According to r2SCAN+rVV10 with HSE06 band edges, Nd (0001) on a RbYS₂ (101̄4) substrate (remark: this method failed a lab check: a barrier's change between two metals on one substrate; 4f levels left out) has an electron barrier of 0.28 eV and a hole barrier of 2.94 eV. At the r2SCAN with HSE06 band edges level, the Au/InGaP₂ (001) interface (remark: this method failed a lab check: a barrier's change between two contacts on one III–V crystal; this method failed a lab check: a barrier's change between two nitrides or other such compounds on Si or Ge) shows an electron barrier of 0.98 eV and a hole barrier of 0.75 eV. At the r2SCAN with HSE06 band edges level, the Y₂Au/O-terminated diamond (100) interface (remark: this method failed its lab check) shows an electron barrier of 3.73 eV and a hole barrier of 1.57 eV. At the r2SCAN+rVV10 with HSE06 band edges level, Ga (010) deposited on YTaO₄ (010) (M′-fergusonite type) shows an electron barrier of 0.98 eV. According to r2SCAN with HSE06 band edges, the NiSb₂/4H-SiC (0001) interface (remark: this method failed its lab check) has an electron barrier of 1.30 eV and a hole barrier of 1.83 eV. According to r2SCAN+rVV10 with HSE06 band edges, ScGe₂ (010) on a MgGeN₂ (010) substrate (remark: this method failed a lab check: a barrier's change between two metals on one substrate) has an electron barrier of 0.92 eV and a hole barrier of 3.25 eV. According to r2SCAN with HSE06 band edges, the ErZn₁₂/Cd₂SeTe (001) interface (remark: this method failed its lab check; 4f levels left out) has an electron barrier of -0.04 eV and a hole barrier of 1.14 eV. According to r2SCAN+rVV10 with HSE06 band edges, Ga (010) deposited on LiAlO₂ (100) (γ-LiAlO2 type) has an electron barrier of 2.76 eV. According to r2SCAN with HSE06 band edges, the YPd₃/SiGe (100) interface (remark: this method failed its lab check) has an electron barrier of 0.64 eV and a hole barrier of 0.40 eV. According to r2SCAN with HSE06 band edges, the ScSe/ZnO (0001) interface (remark: this method failed its lab check) has an electron barrier of -0.18 eV and a hole barrier of 2.68 eV. At the r2SCAN+rVV10 with HSE06 band edges level, Hf (101̄1) on a ZnTe (110) substrate (remark: this method failed a lab check: a barrier's change between two metals on one substrate) shows an electron barrier of 0.78 eV and a hole barrier of 1.26 eV. According to r2SCAN with HSE06 band edges, the Ta/Ga₂AsSb (110) interface (remark: this method failed a lab check: a barrier's change between two contacts on one III–V crystal; this method failed a lab check: a barrier's change between two nitrides or other such compounds on Si or Ge) has an electron barrier of 0.11 eV and a hole barrier of 0.31 eV. According to r2SCAN+rVV10 with HSE06 band edges, Sb (0001) deposited on NaF (001) (rock salt type) has an electron barrier of 4.59 eV. At the r2SCAN with HSE06 band edges level, the MoN/AlAs (110) interface (remark: this method failed a lab check: a barrier's change between two contacts on one III–V crystal; this method failed a lab check: a barrier's change between two nitrides or other such compounds on Si or Ge) shows an electron barrier of 0.82 eV and a hole barrier of 1.17 eV. According to r2SCAN with HSE06 band edges, YB2 on InP(110) (remark: this method failed its lab check) has an electron barrier of 0.25 eV and a hole barrier of 1.09 eV. According to r2SCAN+rVV10 with HSE06 band edges, ZrRh₃ (111) on an Y₂Si₂O₇ (110) substrate (remark: this method failed a lab check: a barrier's change between two metals on one substrate) has an electron barrier of 2.43 eV and a hole barrier of 4.19 eV. At the r2SCAN+rVV10 with HSE06 band edges level, Fe (110) on a KDyS₂ (101̄4) substrate (remark: this method failed a lab check: a barrier's change between two metals on one substrate; 4f levels left out) shows an electron barrier of 0.64 eV and a hole barrier of 2.52 eV. According to r2SCAN+rVV10 with HSE06 band edges, Ni₃P (110) on a Ba₄Ta₂O₉ (0001) substrate (remark: this method failed a lab check: a barrier's change between two metals on one substrate) has an electron barrier of 4.76 eV and a hole barrier of 0.84 eV. According to r2SCAN with HSE06 band edges, CoAl on GaAs(001) (remark: this method failed a lab check: a barrier's change between two contacts on one III–V crystal; this method failed a lab check: a barrier's change between two nitrides or other such compounds on Si or Ge) has an electron barrier of 0.62 eV and a hole barrier of 0.60 eV. In the lab, CoAl on GaAs shows a Schottky barrier for electrons of 0.76 eV (n-type). According to HSE, the interface of ScSi(010) on Si(001) (remark: an idealized interface; the same calculation in r2SCAN failed its lab check) has an electron barrier of -0.01 eV and a hole barrier of 1.16 eV. At the r2SCAN+rVV10 with HSE06 band edges level, P-6m2 WN(10-10) on Imma Zn2SnO4(010) [spinel (110)] (remark: this method failed a lab check: a barrier's change between two metals on one substrate) shows an electron barrier of 0.10 eV and a hole barrier of 2.72 eV. At the r2SCAN+rVV10 with HSE06 band edges level, Pb (111) deposited on TiO2-ended BaTiO₃ (001) (cubic perovskite type) shows an electron barrier of 0.02 eV. At the r2SCAN+rVV10 with HSE06 band edges level, Hf₃Ge₂ (110) on a CuBSe₂ (110) substrate (remark: this method failed a lab check: a barrier's change between two metals on one substrate) shows an electron barrier of 1.62 eV and a hole barrier of 0.72 eV. According to r2SCAN with HSE06 band edges, the BeAu/AlGaN₂ (101̄0) interface (remark: this method failed its lab check) has an electron barrier of 1.93 eV and a hole barrier of 2.26 eV.